interstitial oxygen near the 4H-SiC(11-20)/SiO₂ interface, 3.5 Å deep in a-SiO₂ from interface 1, 1 O + 1 Si bonded in charge state +1, 2 Si bonded in charge state -2 | TASK (remark: one site in one model; the defect moves or rebonds away from this site; not converged with the cell's size; its depth differs with its charge; the same calculation in HSE06 missed its lab check) | disproportionation energy U_eff for 2 D^q → D^(q+1) + D^(q−1), q = -1 -1.46 eV
hydroxylated α-Al2O3(0001), with 15.3 bridging OH per nm², reaction O-H* + Cu(hfac)2 → O-Cu(hfac)* + Hhfac (first ligand exchange), 1.37 nm² cell | RPBE//r²SCAN+rVV10 (remark: r2SCAN+rVV10 missed its lab check on barriers; crowded by its periodic images) | activation energy from the adsorbed state 1.25 eV | apparent barrier referenced to separated reactants 1.94 eV | energy barrier of the reverse surface reaction, from adsorbed products 0.25 eV
m-HfO₂, Wᵢ, spin magnetic moments of 0 and 1 μB in charge states +6 and +5, respectively | DD-r²SCAN (remark: an unsure charge correction; the host also self-traps holes; such values missed their lab check) | vertical PL energy, valence band hole captured by the defect at q = +5 0.33 eV | vertical valence-band-to-defect transition energy, initial charge +6 2.29 eV
interstitial H near the interface of amorphous SiO2 on β-Ga2O3(-201), 5.2 Å into the β-Ga2O3 from interface 1, bonded to 1 O at charge +1, bonded to 1 Ga at charge -1, Fermi level at the VBM of β-Ga2O3, against H2 molecules | HISS (remark: one site in one model; the H stays a proton, with its electrons on the stack's own atoms; not checked against measurements) | defect formation energy E_f for q = 0 1.98 eV
3C-SiC, Cu_Si, 3C polytype, charge -1, spin 1, about C3v symmetry, nucleus: Si with 4 C at 1.82 to 1.90 Å, 3.03 Å from the atom with the most spin, mean of 3 alike | DFT-HSE06 | net spin within the atom's Voronoi cell 0.007 electrons | s-orbital spin population in the atom's PAW sphere 0.001 electrons | p contribution to the site's PAW-sphere spin magnetisation 0.003 electrons | integrated d spin density inside the atomic PAW sphere 0.002 electrons
a-SiO₂ surface at a coverage of 4.1 OH/nm², band of the O-H stretch of hydrogen-bonded OH bonded to Si (the lower in wavenumber of 2 such; 2 modes per cell) at the reacting site after the step O-H* + Si(nPr)(OMe)3 → O-Si(OMe)3* + C3H8, simulation cell of 1.5 nm² | DFT-PBEsol (remark: not checked against measurements; one small patch, and a learned potential made the glass; the product may have lower forms; rough, from few k-points) | in-plane infrared intensity Ix + Iy per cell 4800 km/mol
t-phase Hf₀.₅Zr₀.₅O₂ (space group P42/nmc) with 6.25 cation% Y and 3.12 cation% W, fully relaxed, single Zr₁₅Hf₁₄Y₂WO₆₄ SQS | DFT-PBEsol (remark: not checked against measurements) | average high-frequency dielectric constant ε∞ 5.38
zinc blende InP (F-43m), He hopping between interstitial positions, path: the lowest for long-range travel, charge 0 | DFT-HSE06 (remark: a rival form or path lies close; the same calculation in r2SCAN missed its lab check) | lowest principal value of the elastic dipole difference, saddle point minus orientation-averaged ground state (positive = expansive) -1.8 eV | middle principal value of the elastic dipole difference between the transition state and the orientational average of the ground state, positive for expansion 2.4 eV | highest principal value of the activation elastic dipole tensor (saddle point minus orientation-averaged ground state, positive for expansion) 2.4 eV
amorphous oxide of In and Zn in the atomic ratio 1:5, O atom (bonded to 4 Zn; 3.98 Å from the defect) at an O vacancy holding two H (charge +2; as one H on metal and a hydroxyl; the missing O was bonded to 2 In and 2 Zn; nearest metals Zn at 1.8 Å, In at 2.4 Å, In at 2.4 Å, Zn at 2.8 Å and Zn at 3.6 Å) | DFT-r2SCAN (remark: such values missed their lab check; a learned potential made the glass) | ¹⁷O NMR quadrupolar coupling parameter C_Q 1.87 MHz | η (EFG) 0.86
Ge(100)-2×1 surface saturated with H–Ge–Ge–OH dimers, all oriented the same way within a row, surface Ge atom (bonded to O and 2 Ge, and to F of the adsorbate; 1.7 Å below the adsorbate-free surface's top heavy atom) beside reacted ClF3 (split into ClF (with no bond to the surface) and 2 × F (on Ge)), 0.78 nm⁻² coverage | r²SCAN on r²SCAN+rVV10 geometries (remark: other products may be lower) | ground-state partial charge on Ge from Bader analysis 1.18 e | Bader charge on Ge in the core-hole state, including the charge of the hole 1.13 e
adsorbate-free Ir(111) surface, ordered monolayer of the thiol C11H22S (R-SH → RS* + ½ H2, R = undec-10-enyl), molecules packed at 5.24 per nm², 1 to a cell | r²SCAN+rVV10 on rev-vdW-DF2 geometries (remark: this kind of calculation missed its lab check; such changes were mostly too negative) | work function shift relative to the uncoated surface -1.89 eV
interstitial O in amorphous In-Ga-Zn oxide (In:Ga:Zn = 1:3:2), at a site where it rests at charge 0 as a peroxide ion, with O bonded to Ga at 1.94 Å, Ga at 2.12 Å, and O bonded to Zn at 2.02 Å, Ga at 2.16 Å, Zn at 2.19 Å | HSE06 (relaxed in HSE06) (remark: a learned potential made the glass; not checked against measurements, and a related check on crystals missed; one site in one model) | transition level (0/2-) above Ev 1.09 eV
the reaction AlH3(N(CH3)3)* → AlH2(N(CH3)3)* + H* on Mo(110) precovered with 2.3 (Cp) per nm², 1.75 nm² cell | r²SCAN+rVV10//rev-vdW-DF2 (remark: the same calculation in rev-vdW-DF2 missed its lab check on clean surfaces' barriers; the clean surface's cell may differ in width) | transition-state destabilization relative to the clean surface, both energies referenced to the gas (positive = less stable) 0.34 eV
clean NiSi(010) slab (Miller indices referred to the Pnma cell with b shortest), Ti atom (in I2Ti; bonded to 2 I, and to 3 Si and 3 Ni of the surface) of reacted TiI4 (split into I2Ti (on Ni and Si), I (on Si) and I (on Ni)), 0.89 nm⁻² coverage | r²SCAN ΔSCF on r²SCAN+rVV10 geometries (remark: its lab check passed, but had no case like this; the thin slab distorts; the surface is metastable, as it has a lower form; its calibration, in a metal, may not carry over; other products may be lower; less sure for a transition metal in a compound) | Ti 2p3/2 binding energy (referenced to the Fermi level, calibrated to one measured line) 454.19 eV
silicon (100) (clean p(2×2) buckled-dimer starting surface, added fluorine coverage 13.5 nm⁻²), one impact of a neutral 25 eV H atom, perpendicular incidence, path 0.72 Å from F lying 1.0 Å above the top and 1.81 Å from Si lying 0.2 Å below the top, slab temperature 0 K, at the time of largest force on the projectile | DFT-r2SCAN (remark: not checked against measurements; one trajectory, not a mean) | system potential energy measured from that of the unperturbed target and the free projectile 14.81 eV
amorphous In-Ga oxide (In:Ga = 1:1), Ga atom (bonded to 4 O; 3.61 Å from the defect) at an O vacancy (charge 0; the missing O was bonded to 3 In and 1 Ga; nearest metals Ga at 1.6 Å, In at 2.1 Å, In at 2.6 Å, In at 2.6 Å and Ga at 3.6 Å) | LAK on r²SCAN geometries (remark: such values missed their lab check; a learned potential made the glass) | quadrupole interaction constant C_Q of the ⁷¹Ga nucleus 15.6 MHz
single interstitial Mn atom in a-Si₂N₂O, defect charge +1, EF at mid-gap, mean over cells (lowest-energy site in each) | DD-PBE0 on r²SCAN geometries (remark: not checked against measurements; a learned potential made the glass; the guest binds to a flaw of the glass in some cells) | solution energy (atomic Mn reference) -1.48 eV
amorphous oxide of In and Ga in the atomic ratio 2:1, In atom (bonded to 5 O; 3.65 Å from the defect) at interstitial H (charge -1; as a hydroxyl; nearest metals In at 2.8 Å, In at 2.9 Å, Ga at 2.9 Å, In at 3.0 Å and In at 3.1 Å) | HSE06 on r²SCAN geometries (remark: such values missed their lab check, which had only other elements; a learned potential made the glass; metals trap two of the electrons, and in HSE06 such forms are almost never as stable as charge +1; includes a lasting rearrangement of the glass) | ¹¹⁵In C_Q 272 MHz
F-43m ZnTe host with antimony incorporated at 3.12% of the tellurium lattice positions (5.6×10²⁰ cm⁻³), non-SOC calculation, ordered array of charge-neutral dopants, undoped r2SCAN+rVV10 cell parameters | DFT-r2SCAN (remark: not checked against measurements) | v_doped/v_undoped (band velocity at the Fermi surface, supercell folding corrected) 0.99 | spectral weight of the unfolded band at the Fermi surface 75 % | Sb-projected weight of the band at EF 14 % | site-projected band weight at the Fermi surface (replaced atom, before doping) 2.6 %
reaction 5 MoH2Cp2(g) + 6 SiH3Cl(g) → Mo5Si3(s) + 10 CpH(g) + 3 SiCl2(g) + 9 H2(g) | RPBE//rev-vdW-DF2 (remark: this method missed its lab check, putting depositions too far uphill) | electronic reaction energy ΔEr 0.17 eV | ΔG_rxn (200 °C, each gas at 1 bar) -7.46 eV | ΔG_rxn (300 °C, each gas at 1 bar) -9.03 eV | ΔG_rxn (400 °C, each gas at 1 bar) -10.58 eV
cubic GaAs, substitutional vanadium impurity at the Ga site, charge -1, spin 3/2, about C3v symmetry, nucleus: Ga with 4 As at 2.42 to 2.46 Å, 3.93 Å from the atom with the most spin, mean of 3 alike | r²SCAN on HSE06 geometries | net spin within the atom's Voronoi cell 0.008 electrons
wurtzite GaN (P63mc), interstitial Mo, in the lowest form on its migration path | DD-r²SCAN (remark: not checked against measurements) | trace of the relaxation volume tensor for q = +3, EF at the VBM 18.8 Å^3 | charge-state +3 relaxation volume, Fermi level pinned to the conduction band edge 36.9 Å^3
wet-etch step in which aqueous OH⁻ with N(CH₃)₄⁺ cleaves the Ge-Ge bond of Ge(OH)₃-GeH₃ (cluster model of Ge), 1 M pre-complexed etchant, +3 explicit H2O, associative route | PBE0-D3(BJ)/SMD//B3LYP-D4 (remark: this method missed its lab check) | free energy of the product complex with respect to the isolated reactants at 25 °C 2.5 kJ mol⁻¹
alpha-AlF3 (R-3c), interstitial O | DD-RSH-CAM (remark: a lower state may be missing; a charge may not be stable; the host's gap may be too wide; this method missed its lab check) | acceptor level (0/-) above Ev 9.52 eV | acceptor level (0/-) below Ec 6.01 eV